DFT results

Calculations on a vertical LaOI/MoTeSe heterostructure of monolayers with r2SCAN+rVV10 yield an areal binding energy of 13.0 meV Å⁻², an interlayer distance of 3.65 Å and an interface dipole of -0.122 eV.
Calculations on the Te2O5(001) (P21)/GaP(110) (F-43m) heterointerface with r2SCAN+rVV10 with HSE06 band edges yield a valence band offset Ev(Te2O5) − Ev(GaP) of -2.47 eV and a conduction band offset Ec(Te2O5) − Ec(GaP) of -1.34 eV.
With r2SCAN+rVV10, we obtain for a film of SiGe(110) (F-43m) on GaAs(110) (F-43m) a separation work of 2.30 J/m^2, a minimum distance across the interface d_min of 2.39 Å and an interface dipole of 0.239 eV.
With r2SCAN+rVV10, we obtain for a film of Ag(111) (Fm-3m) on Ni2B(101) (I4/mcm) a separation work of 2.84 J/m^2, a minimum distance across the interface d_min of 2.37 Å and a junction contact potential of -0.359 eV.
With r2SCAN+rVV10, we obtain for a film of TiN(100) (Fm-3m) on GeSe(100) (Pnma) (remark: this method failed a lab check: work of separation) a separation work of 0.814 J/m^2.
With r2SCAN+rVV10, we obtain for a film of Cu3TaSe4(110) (P-43m) on CuGaSe2(110) (I-42d) a separation work of 0.652 J/m^2, a minimum distance across the interface d_min of 2.31 Å and an interface dipole of -0.188 eV.
Calculations on Cmc21 BaZnF4(110) on Pmc21 ScAlN2(100) [wurtzite (11-20)], fit 2 with r2SCAN+rVV10 with HSE06 band edges yield a valence band offset Ev(BaZnF4) − Ev(ScAlN2) of -3.28 eV and a conduction band offset Ec(BaZnF4) − Ec(ScAlN2) of -0.327 eV.
With HSE06+SOC, we obtain for the Al0.75Ga0.25As0.5625Sb0.4375/In0.125Al0.875As0.5625Sb0.4375 heterojunction, coherently strained to (001)-oriented InP a conduction band offset Ec(In0.125Al0.875As0.5625Sb0.4375) − Ec(Al0.75Ga0.25As0.5625Sb0.4375) of -0.0298 eV, a valence band offset Ev(Al0.75Ga0.25As0.5625Sb0.4375) − Ev(In0.125Al0.875As0.5625Sb0.4375) of 0.0423 eV, a computed Eg(Al0.75Ga0.25As0.5625Sb0.4375) of 1.54 eV and a computed Eg(In0.125Al0.875As0.5625Sb0.4375) of 1.56 eV.